When La5PdCu2 in I4/mcm is calculated with r2SCAN, the Cu 3d PDOS per atom integrated over occupied states is 9.7 and the band center ε_3d − EF of occupied Cu states is -3.18 eV. We ran r2SCAN on SnVHf₄ in C2/c, No. 15 and found that its magnetization M is 0.05 Bohr magnetons per atom.